Relaxed structures from a DFT study of the etch step *RuCl + *Cl → RuCl2(g) (the Ru is an adatom, and takes Cl from the terrace) on RuAl(110) with 6.0 Cl per nm² on its terrace

They can include metastable forms and reference structures, such as a clean host or a free molecule. Learned potentials proposed many of the starting structures, and made any amorphous part.

A slab (Al32Cl7Ru33), relaxed in r2SCAN+rVV10 with the first 32 atoms held:
72
Lattice="11.9071 0 0 -5.9535 8.4196 0 0 0 22.5" pbc="T T F"
Al 1.488 0 6
Al 4.465 0 6
Al 7.442 0 6
Al 10.419 0 6
Ru 0 2.105 6
Ru 2.977 2.105 6
Ru 5.954 2.105 6
Ru 8.93 2.105 6
Al -1.488 4.21 6
Al 1.488 4.21 6
Al 4.465 4.21 6
Al 7.442 4.21 6
Ru -2.977 6.315 6
Ru 0 6.315 6
Ru 2.977 6.315 6
Ru 5.954 6.315 6
Ru 0 0 8.105
Ru 2.977 0 8.105
Ru 5.954 0 8.105
Ru 8.93 0 8.105
Al -1.488 2.105 8.105
Al 1.488 2.105 8.105
Al 4.465 2.105 8.105
Al 7.442 2.105 8.105
Ru -2.977 4.21 8.105
Ru 0 4.21 8.105
Ru 2.977 4.21 8.105
Ru 5.954 4.21 8.105
Al -4.465 6.315 8.105
Al -1.488 6.315 8.105
Al 1.488 6.315 8.105
Al 4.465 6.315 8.105
Al -1.544 4.208 10.148
Al 4.531 4.217 10.087
Al 1.478 0.009 10.226
Al 4.465 0.003 10.222
Ru -0.003 2.125 10.237
Ru 2.98 2.126 10.244
Ru 5.957 2.091 10.187
Ru 8.916 2.09 10.197
Al 1.465 4.203 10.154
Al 7.451 4.213 10.209
Ru -2.976 6.324 10.202
Ru 0.004 6.301 10.226
Ru 2.966 6.298 10.237
Ru 5.955 6.326 10.192
Al 1.486 8.405 10.223
Al 4.466 8.416 10.229
Al 4.504 2.132 12.199
Al 7.442 2.064 12.2
Al 10.381 2.104 12.183
Ru 3.108 4.212 12.221
Al 4.491 6.329 12.237
Al 7.443 6.263 12.179
Al -1.507 6.384 12.218
Al 1.461 2.067 12.304
Ru -0.12 4.191 12.321
Ru 5.931 4.234 12.301
Al 1.48 6.233 12.277
Ru 2.964 0.003 12.407
Ru 5.966 -0.001 12.424
Ru 8.922 4.197 12.43
Ru 2.964 8.4 12.435
Ru 5.957 8.385 12.46
Ru 1.671 3.935 13.946
Cl 4.461 0.979 14.166
Cl 10.405 0.971 14.191
Cl 7.323 3.392 14.166
Cl -1.528 5.158 14.223
Cl -4.415 7.421 14.188
Cl 1.458 7.502 14.226
Cl 1.818 2.946 15.932

A slab (Al32Cl7Ru33, net moment 6.3 μB), relaxed in r2SCAN+rVV10 with the first 32 atoms held:
72
Lattice="11.9071 0 0 -5.9535 8.4196 0 0 0 22.5" pbc="T T F"
Al 1.488 0 6
Al 4.465 0 6
Al 7.442 0 6
Al 10.419 0 6
Ru 0 2.105 6
Ru 2.977 2.105 6
Ru 5.954 2.105 6
Ru 8.93 2.105 6
Al -1.488 4.21 6
Al 1.488 4.21 6
Al 4.465 4.21 6
Al 7.442 4.21 6
Ru -2.977 6.315 6
Ru 0 6.315 6
Ru 2.977 6.315 6
Ru 5.954 6.315 6
Ru 0 0 8.105
Ru 2.977 0 8.105
Ru 5.954 0 8.105
Ru 8.93 0 8.105
Al -1.488 2.105 8.105
Al 1.488 2.105 8.105
Al 4.465 2.105 8.105
Al 7.442 2.105 8.105
Ru -2.977 4.21 8.105
Ru 0 4.21 8.105
Ru 2.977 4.21 8.105
Ru 5.954 4.21 8.105
Al -4.465 6.315 8.105
Al -1.488 6.315 8.105
Al 1.488 6.315 8.105
Al 4.465 6.315 8.105
Al 4.527 4.217 10.094
Al 1.48 0.01 10.219
Al 4.463 0.007 10.22
Ru -0.003 2.117 10.236
Ru 2.98 2.123 10.237
Ru 5.956 2.09 10.188
Ru 8.919 2.089 10.199
Al -1.538 4.206 10.153
Al 1.464 4.199 10.162
Al 7.452 4.211 10.212
Ru -2.974 6.325 10.202
Ru 0.005 6.304 10.228
Ru 2.961 6.3 10.233
Ru 5.955 6.326 10.192
Al 1.486 8.409 10.215
Al 4.465 8.413 10.226
Al 4.498 2.14 12.197
Al 7.446 2.066 12.193
Al 10.384 2.094 12.188
Ru 3.097 4.221 12.233
Al 4.491 6.322 12.231
Al 7.446 6.257 12.181
Al -1.513 6.402 12.21
Al 1.46 2.078 12.288
Ru -0.122 4.197 12.341
Ru 5.933 4.23 12.307
Al 1.476 6.222 12.286
Ru 2.956 0.01 12.414
Ru 5.976 0.002 12.424
Ru 8.933 4.195 12.424
Ru 2.951 8.39 12.438
Ru 5.964 8.381 12.453
Ru 1.647 3.902 13.982
Cl 4.463 0.976 14.165
Cl 10.409 0.958 14.195
Cl 7.332 3.371 14.162
Cl -1.53 5.195 14.211
Cl -4.415 7.405 14.197
Cl 1.449 7.486 14.242
Cl 1.837 2.972 15.998

A slab (Al32Cl7Ru33), relaxed in r2SCAN+rVV10 with the first 32 atoms held:
72
Lattice="11.9071 0 0 -5.9535 8.4196 0 0 0 22.5" pbc="T T F"
Al 1.488 0 6
Al 4.465 0 6
Al 7.442 0 6
Al 10.419 0 6
Ru 0 2.105 6
Ru 2.977 2.105 6
Ru 5.954 2.105 6
Ru 8.93 2.105 6
Al -1.488 4.21 6
Al 1.488 4.21 6
Al 4.465 4.21 6
Al 7.442 4.21 6
Ru -2.977 6.315 6
Ru 0 6.315 6
Ru 2.977 6.315 6
Ru 5.954 6.315 6
Ru 0 0 8.105
Ru 2.977 0 8.105
Ru 5.954 0 8.105
Ru 8.93 0 8.105
Al -1.488 2.105 8.105
Al 1.488 2.105 8.105
Al 4.465 2.105 8.105
Al 7.442 2.105 8.105
Ru -2.977 4.21 8.105
Ru 0 4.21 8.105
Ru 2.977 4.21 8.105
Ru 5.954 4.21 8.105
Al -4.465 6.315 8.105
Al -1.488 6.315 8.105
Al 1.488 6.315 8.105
Al 4.465 6.315 8.105
Al -1.552 4.207 10.129
Al 1.488 4.175 10.132
Al 4.529 4.207 10.129
Al 7.442 0.001 10.224
Ru 5.96 2.098 10.21
Ru 8.924 2.098 10.21
Al 7.442 4.224 10.24
Ru -2.956 6.328 10.194
Ru 0.039 6.297 10.191
Ru 2.938 6.297 10.191
Ru 5.933 6.328 10.194
Al -4.465 8.417 10.244
Al -1.469 8.416 10.231
Al 4.446 8.416 10.231
Ru -0.002 2.102 10.255
Ru 2.979 2.102 10.255
Al -4.465 6.398 12.139
Al 7.442 2.076 12.185
Al -1.539 2.191 12.213
Al 4.516 2.19 12.213
Ru -0.021 4.187 12.229
Ru 2.998 4.187 12.228
Al -1.39 6.281 12.18
Al 4.367 6.281 12.18
Al 1.488 6.249 12.308
Al 1.488 1.91 12.355
Ru -2.98 4.277 12.379
Ru 5.956 4.277 12.379
Ru -2.874 8.357 12.372
Ru 0.035 8.402 12.436
Ru 2.942 8.402 12.436
Ru 5.851 8.357 12.372
Ru 1.49 3.866 13.957
Cl -2.823 6.3 14.076
Cl 5.799 6.3 14.077
Cl 4.471 1.005 14.17
Cl 10.412 1.006 14.17
Cl 7.442 3.269 14.152
Cl 1.488 7.543 14.266
Cl 1.485 3.163 16.057

A slab (Al32Cl7Ru33), relaxed in r2SCAN+rVV10 with the first 32 atoms held:
72
Lattice="11.9071 0 0 -5.9535 8.4196 0 0 0 22.5" pbc="T T F"
Al 1.488 0 6
Al 4.465 0 6
Al 7.442 0 6
Al 10.419 0 6
Ru 0 2.105 6
Ru 2.977 2.105 6
Ru 5.954 2.105 6
Ru 8.93 2.105 6
Al -1.488 4.21 6
Al 1.488 4.21 6
Al 4.465 4.21 6
Al 7.442 4.21 6
Ru -2.977 6.315 6
Ru 0 6.315 6
Ru 2.977 6.315 6
Ru 5.954 6.315 6
Ru 0 0 8.105
Ru 2.977 0 8.105
Ru 5.954 0 8.105
Ru 8.93 0 8.105
Al -1.488 2.105 8.105
Al 1.488 2.105 8.105
Al 4.465 2.105 8.105
Al 7.442 2.105 8.105
Ru -2.977 4.21 8.105
Ru 0 4.21 8.105
Ru 2.977 4.21 8.105
Ru 5.954 4.21 8.105
Al -4.465 6.315 8.105
Al -1.488 6.315 8.105
Al 1.488 6.315 8.105
Al 4.465 6.315 8.105
Al 1.466 4.186 10.143
Al 4.536 4.212 10.124
Al 1.452 -0.001 10.222
Ru 2.977 2.106 10.25
Ru 5.953 2.102 10.213
Ru 8.915 2.092 10.199
Al -1.545 4.21 10.164
Al 7.446 4.224 10.225
Ru -2.96 6.331 10.163
Ru 0.011 6.292 10.213
Ru 2.945 6.291 10.201
Ru 5.952 6.32 10.215
Al -1.449 8.413 10.185
Al 1.477 8.409 10.222
Al 4.458 8.411 10.235
Ru 0 2.12 10.256
Al 7.438 2.056 12.192
Al 10.36 2.122 12.184
Ru 3.012 4.176 12.224
Al -1.485 6.322 12.197
Al 4.39 6.28 12.19
Al -4.371 6.416 12.189
Ru -2.867 8.412 12.245
Al 4.535 2.202 12.254
Ru -0.049 4.163 12.339
Al 1.476 6.227 12.268
Al 1.463 1.937 12.373
Ru -2.985 4.246 12.428
Ru 5.982 4.279 12.354
Ru -0.016 8.4 12.447
Ru 2.932 8.389 12.421
Ru 5.875 8.354 12.394
Ru 1.673 3.832 14.005
Cl 5.937 6.34 14.078
Cl 4.395 0.913 14.192
Cl 10.395 0.992 14.178
Cl 7.379 3.264 14.16
Cl -1.44 5.051 14.22
Cl 1.448 7.487 14.223
Cl 1.89 3.015 16.053

A slab (Al32Cl7Ru33, net moment 5.5 μB), relaxed in r2SCAN+rVV10 with the first 32 atoms held:
72
Lattice="11.9071 0 0 -5.9535 8.4196 0 0 0 22.5" pbc="T T F"
Al 1.488 0 6
Al 4.465 0 6
Al 7.442 0 6
Al 10.419 0 6
Ru 0 2.105 6
Ru 2.977 2.105 6
Ru 5.954 2.105 6
Ru 8.93 2.105 6
Al -1.488 4.21 6
Al 1.488 4.21 6
Al 4.465 4.21 6
Al 7.442 4.21 6
Ru -2.977 6.315 6
Ru 0 6.315 6
Ru 2.977 6.315 6
Ru 5.954 6.315 6
Ru 0 0 8.105
Ru 2.977 0 8.105
Ru 5.954 0 8.105
Ru 8.93 0 8.105
Al -1.488 2.105 8.105
Al 1.488 2.105 8.105
Al 4.465 2.105 8.105
Al 7.442 2.105 8.105
Ru -2.977 4.21 8.105
Ru 0 4.21 8.105
Ru 2.977 4.21 8.105
Ru 5.954 4.21 8.105
Al -4.465 6.315 8.105
Al -1.488 6.315 8.105
Al 1.488 6.315 8.105
Al 4.465 6.315 8.105
Al 4.533 4.213 10.125
Ru 0 2.111 10.25
Ru 2.976 2.107 10.245
Ru 5.952 2.105 10.212
Ru 8.917 2.094 10.201
Al -1.539 4.207 10.162
Al 1.462 4.182 10.153
Al 7.449 4.224 10.231
Ru -2.959 6.333 10.163
Ru 0.013 6.296 10.219
Ru 2.94 6.295 10.199
Ru 5.952 6.319 10.214
Al -4.5 8.417 10.221
Al -1.452 8.418 10.19
Al 1.477 8.416 10.219
Al 4.457 8.409 10.232
Al 7.442 2.07 12.186
Al 10.366 2.112 12.189
Ru 3.01 4.18 12.228
Al 4.387 6.279 12.187
Al -4.371 6.413 12.183
Al -1.494 6.352 12.195
Ru 3.076 0.006 12.254
Al 4.534 2.206 12.251
Ru -0.073 4.176 12.341
Al 1.473 6.22 12.279
Al 1.447 1.955 12.355
Ru -2.969 4.245 12.425
Ru 5.979 4.282 12.361
Ru 5.874 8.348 12.392
Ru -0.004 8.414 12.449
Ru 2.924 8.386 12.425
Ru 1.644 3.826 14.015
Cl 5.945 6.343 14.074
Cl 4.389 0.916 14.191
Cl 10.403 0.988 14.187
Cl 7.392 3.275 14.157
Cl -1.448 5.131 14.221
Cl 1.442 7.485 14.236
Cl 1.848 2.958 16.05

A slab (Al32Cl7Ru33, net moment 5.1 μB), relaxed in r2SCAN+rVV10 with the first 32 atoms held:
72
Lattice="11.9071 0 0 -5.9535 8.4196 0 0 0 22.5" pbc="T T F"
Al 1.488 0 6
Al 4.465 0 6
Al 7.442 0 6
Al 10.419 0 6
Ru 0 2.105 6
Ru 2.977 2.105 6
Ru 5.954 2.105 6
Ru 8.93 2.105 6
Al -1.488 4.21 6
Al 1.488 4.21 6
Al 4.465 4.21 6
Al 7.442 4.21 6
Ru -2.977 6.315 6
Ru 0 6.315 6
Ru 2.977 6.315 6
Ru 5.954 6.315 6
Ru 0 0 8.105
Ru 2.977 0 8.105
Ru 5.954 0 8.105
Ru 8.93 0 8.105
Al -1.488 2.105 8.105
Al 1.488 2.105 8.105
Al 4.465 2.105 8.105
Al 7.442 2.105 8.105
Ru -2.977 4.21 8.105
Ru 0 4.21 8.105
Ru 2.977 4.21 8.105
Ru 5.954 4.21 8.105
Al -4.465 6.315 8.105
Al -1.488 6.315 8.105
Al 1.488 6.315 8.105
Al 4.465 6.315 8.105
Al -1.551 4.208 10.128
Al 1.488 4.179 10.132
Al 4.528 4.208 10.128
Al 4.482 -0.001 10.23
Al 7.442 0.007 10.217
Al 10.402 -0.001 10.23
Ru 5.958 2.099 10.21
Ru 8.925 2.099 10.21
Al 7.442 4.225 10.241
Ru -2.956 6.329 10.194
Ru 0.039 6.301 10.194
Ru 2.937 6.301 10.194
Ru 5.933 6.329 10.194
Al -4.465 8.417 10.245
Ru -0.001 2.103 10.257
Ru 2.978 2.104 10.257
Al -4.465 6.396 12.136
Al 7.442 2.09 12.178
Al -1.54 2.184 12.215
Al 4.516 2.184 12.215
Ru -0.026 4.184 12.231
Ru 3.002 4.184 12.23
Al -1.392 6.28 12.178
Al 4.368 6.281 12.178
Al 1.488 6.238 12.317
Al 1.489 1.905 12.355
Ru -2.978 4.276 12.383
Ru 5.955 4.277 12.382
Ru -2.871 8.354 12.376
Ru 0.049 8.403 12.437
Ru 2.928 8.403 12.436
Ru 5.847 8.355 12.377
Ru 1.489 3.863 13.954
Cl -2.823 6.3 14.076
Cl 5.798 6.301 14.075
Cl 4.465 1.008 14.178
Cl 10.418 1.008 14.178
Cl 7.441 3.271 14.155
Cl 1.489 7.523 14.284
Cl 1.496 3.157 16.054

A slab (Al32Cl5Ru32, net moment 3 μB), relaxed in r2SCAN+rVV10 with the first 32 atoms held:
69
Lattice="11.9071 0 0 -5.9535 8.4196 0 0 0 22.5" pbc="T T F"
Al 1.488 0 6
Al 4.465 0 6
Al 7.442 0 6
Al 10.419 0 6
Ru 0 2.105 6
Ru 2.977 2.105 6
Ru 5.954 2.105 6
Ru 8.93 2.105 6
Al -1.488 4.21 6
Al 1.488 4.21 6
Al 4.465 4.21 6
Al 7.442 4.21 6
Ru -2.977 6.315 6
Ru 0 6.315 6
Ru 2.977 6.315 6
Ru 5.954 6.315 6
Ru 0 0 8.105
Ru 2.977 0 8.105
Ru 5.954 0 8.105
Ru 8.93 0 8.105
Al -1.488 2.105 8.105
Al 1.488 2.105 8.105
Al 4.465 2.105 8.105
Al 7.442 2.105 8.105
Ru -2.977 4.21 8.105
Ru 0 4.21 8.105
Ru 2.977 4.21 8.105
Ru 5.954 4.21 8.105
Al -4.465 6.315 8.105
Al -1.488 6.315 8.105
Al 1.488 6.315 8.105
Al 4.465 6.315 8.105
Al 1.503 0.006 10.222
Al 7.426 0.016 10.213
Al 10.415 0.014 10.182
Ru 0 2.096 10.196
Ru 2.98 2.1 10.207
Ru 5.944 2.114 10.225
Ru 8.933 2.112 10.205
Al -1.498 4.202 10.2
Al 1.481 4.192 10.16
Al 4.476 4.218 10.188
Al 7.445 4.222 10.245
Ru -2.957 6.318 10.208
Ru 0.03 6.315 10.17
Ru 2.956 6.319 10.157
Ru 5.934 6.325 10.196
Al -1.477 8.417 10.234
Al 7.45 2.076 12.176
Al 4.468 2.223 12.222
Al -1.388 6.255 12.18
Al 1.466 6.256 12.242
Al 4.378 6.301 12.194
Al -4.461 6.386 12.163
Ru 11.845 0 12.299
Al 1.489 2.016 12.252
Al 10.4 2.093 12.257
Ru 0.037 4.153 12.282
Ru 2.925 4.219 12.254
Ru 2.955 8.406 12.31
Ru -2.971 4.241 12.407
Ru 5.942 4.288 12.396
Ru -2.894 8.384 12.382
Ru 0.034 8.381 12.457
Cl -2.814 6.261 14.096
Cl 5.77 6.388 14.105
Cl 4.467 0.995 14.176
Cl 7.365 3.245 14.159
Cl 1.618 7.66 14.251

A slab (Al32Cl7Ru33, net moment 7.3 μB), relaxed in r2SCAN+rVV10 with the first 32 atoms held:
72
Lattice="11.9071 0 0 -5.9535 8.4196 0 0 0 22.5" pbc="T T F"
Al 1.488 0 6
Al 4.465 0 6
Al 7.442 0 6
Al 10.419 0 6
Ru 0 2.105 6
Ru 2.977 2.105 6
Ru 5.954 2.105 6
Ru 8.93 2.105 6
Al -1.488 4.21 6
Al 1.488 4.21 6
Al 4.465 4.21 6
Al 7.442 4.21 6
Ru -2.977 6.315 6
Ru 0 6.315 6
Ru 2.977 6.315 6
Ru 5.954 6.315 6
Ru 0 0 8.105
Ru 2.977 0 8.105
Ru 5.954 0 8.105
Ru 8.93 0 8.105
Al -1.488 2.105 8.105
Al 1.488 2.105 8.105
Al 4.465 2.105 8.105
Al 7.442 2.105 8.105
Ru -2.977 4.21 8.105
Ru 0 4.21 8.105
Ru 2.977 4.21 8.105
Ru 5.954 4.21 8.105
Al -4.465 6.315 8.105
Al -1.488 6.315 8.105
Al 1.488 6.315 8.105
Al 4.465 6.315 8.105
Al 1.488 0.004 10.235
Al 4.454 0.023 10.205
Al 7.457 0.006 10.202
Ru -0.007 2.093 10.196
Ru 2.977 2.105 10.198
Ru 5.961 2.117 10.197
Ru 8.93 2.105 10.188
Al -1.503 4.203 10.201
Al 1.498 4.187 10.205
Al 4.465 4.206 10.235
Al 7.455 4.226 10.229
Ru -2.946 6.322 10.177
Ru 0 6.315 10.188
Ru 2.945 6.306 10.176
Ru 5.954 6.315 10.212
Al 4.451 8.403 10.229
Al 1.42 2.093 12.216
Al 4.533 2.116 12.215
Al 7.472 2.089 12.173
Al 10.389 2.121 12.173
Al 1.508 6.209 12.237
Al 4.374 6.253 12.176
Al -4.374 6.376 12.176
Al -1.508 6.422 12.237
Ru 6.022 -0.001 12.275
Ru -0.068 4.211 12.276
Ru 5.876 8.358 12.349
Ru 2.995 0.053 12.413
Ru -2.935 4.235 12.447
Ru 2.957 4.157 12.412
Ru 6.03 4.272 12.35
Ru 2.936 8.394 12.447
Cl 5.954 6.313 14.04
Cl 10.424 0.969 14.182
Ru 2.977 2.106 14.167
Cl 7.438 3.24 14.182
Cl -1.342 5.112 14.193
Cl 1.342 7.519 14.193
Cl 2.977 4.348 14.83
Cl -2.98 8.284 14.83

A slab (Al32Cl7Ru33, net moment 4 μB), relaxed in r2SCAN+rVV10 with the first 32 atoms held:
72
Lattice="11.9071 0 0 -5.9535 8.4196 0 0 0 22.5" pbc="T T F"
Al 1.488 0 6
Al 4.465 0 6
Al 7.442 0 6
Al 10.419 0 6
Ru 0 2.105 6
Ru 2.977 2.105 6
Ru 5.954 2.105 6
Ru 8.93 2.105 6
Al -1.488 4.21 6
Al 1.488 4.21 6
Al 4.465 4.21 6
Al 7.442 4.21 6
Ru -2.977 6.315 6
Ru 0 6.315 6
Ru 2.977 6.315 6
Ru 5.954 6.315 6
Ru 0 0 8.105
Ru 2.977 0 8.105
Ru 5.954 0 8.105
Ru 8.93 0 8.105
Al -1.488 2.105 8.105
Al 1.488 2.105 8.105
Al 4.465 2.105 8.105
Al 7.442 2.105 8.105
Ru -2.977 4.21 8.105
Ru 0 4.21 8.105
Ru 2.977 4.21 8.105
Ru 5.954 4.21 8.105
Al -4.465 6.315 8.105
Al -1.488 6.315 8.105
Al 1.488 6.315 8.105
Al 4.465 6.315 8.105
Al -1.523 4.225 10.149
Al 4.483 0.001 10.226
Al 7.443 0.013 10.239
Al 10.44 0.005 10.228
Ru 0.038 2.119 10.17
Ru 2.945 2.108 10.162
Ru 5.937 2.099 10.204
Ru 8.958 2.105 10.202
Al 1.495 4.244 10.201
Al 4.462 4.198 10.213
Al 7.446 4.197 10.24
Ru -2.979 6.321 10.19
Ru -0.008 6.315 10.237
Ru 2.996 6.322 10.204
Ru 5.946 6.299 10.207
Al -4.495 8.399 10.197
Al 7.463 2.038 12.149
Al -1.38 2.121 12.178
Al 4.369 2.093 12.177
Al 1.45 2.167 12.24
Al 4.491 6.2 12.203
Al -4.467 6.32 12.156
Al -1.546 6.383 12.238
Al 1.57 6.49 12.174
Ru 2.88 0.025 12.264
Ru 5.905 0.034 12.428
Ru 9.047 0.07 12.369
Ru 5.965 4.127 12.374
Ru -2.931 4.193 12.401
Ru -0.068 4.242 12.352
Ru 2.93 4.207 12.406
Ru 0.046 0.007 12.47
Cl 5.781 2.115 14.083
Cl 9.109 2.105 14.088
Cl 7.415 5.148 14.141
Ru 0.99 5.202 14.125
Cl 4.462 7.39 14.176
Cl 1.606 0.747 14.253
Cl -0.291 7.085 14.634
Cl 2.777 3.922 14.797

A slab (Al32Cl7Ru33, net moment 7 μB), relaxed in r2SCAN+rVV10 with the first 32 atoms held:
72
Lattice="11.9071 0 0 -5.9535 8.4196 0 0 0 22.5" pbc="T T F"
Al 1.488 0 6
Al 4.465 0 6
Al 7.442 0 6
Al 10.419 0 6
Ru 0 2.105 6
Ru 2.977 2.105 6
Ru 5.954 2.105 6
Ru 8.93 2.105 6
Al -1.488 4.21 6
Al 1.488 4.21 6
Al 4.465 4.21 6
Al 7.442 4.21 6
Ru -2.977 6.315 6
Ru 0 6.315 6
Ru 2.977 6.315 6
Ru 5.954 6.315 6
Ru 0 0 8.105
Ru 2.977 0 8.105
Ru 5.954 0 8.105
Ru 8.93 0 8.105
Al -1.488 2.105 8.105
Al 1.488 2.105 8.105
Al 4.465 2.105 8.105
Al 7.442 2.105 8.105
Ru -2.977 4.21 8.105
Ru 0 4.21 8.105
Ru 2.977 4.21 8.105
Ru 5.954 4.21 8.105
Al -4.465 6.315 8.105
Al -1.488 6.315 8.105
Al 1.488 6.315 8.105
Al 4.465 6.315 8.105
Al 1.492 0.005 10.231
Al 4.468 0.016 10.189
Al 7.421 0.006 10.197
Ru 0.001 2.102 10.225
Ru 2.983 2.11 10.176
Ru 5.96 2.125 10.188
Ru 8.917 2.103 10.164
Al -1.5 4.195 10.225
Al 1.493 4.195 10.227
Al 4.464 4.224 10.224
Al 7.456 4.228 10.236
Ru -2.951 6.319 10.182
Ru 0 6.308 10.213
Ru 2.952 6.318 10.174
Ru 5.956 6.316 10.218
Al 4.47 8.416 10.209
Al 10.326 2.023 12.186
Al 1.509 2.106 12.219
Al 4.532 2.145 12.164
Al 7.455 2.103 12.171
Al 1.477 6.171 12.242
Al 4.395 6.323 12.195
Al -4.382 6.379 12.188
Al -1.508 6.373 12.218
Ru -0.082 4.168 12.325
Ru 2.884 8.401 12.292
Ru 5.92 8.402 12.32
Ru 3.04 0.039 12.394
Ru 5.973 0.019 12.353
Ru 3.001 4.188 12.405
Ru 6.007 4.281 12.371
Ru -2.962 4.199 12.452
Cl -0.24 1.795 14.132
Cl 5.932 6.39 14.072
Ru 3.153 2.103 14.164
Cl 7.381 3.255 14.204
Cl -1.37 5.148 14.189
Cl 1.437 7.556 14.175
Cl 2.998 4.34 14.818
Cl -2.907 8.287 14.808
